HSE06 hybrid DFT run on Cr3BO6 (space group Pnma, orthorhombic) finished: theoretical direct band gap = 4.26 eV, volumetric mass density = 4.78 g/cm^3, E_hull (compound itself excluded from the hull) = 12 meV/atom
r2SCAN meta-GGA run on NaBaNb2O6 (space group P4/mmm) finished: modulus of elasticity in shear = 99 GPa, Young's modulus E = 254 GPa
r2SCAN meta-GGA run on NiCrTiS4 (space group Imma) finished: bulk modulus B0 = 88 GPa
r2SCAN meta-GGA run on MnLi2H4 (space group Cmmm, orthorhombic) finished: modulus of elasticity in shear = 26 GPa, Young's modulus E = 60 GPa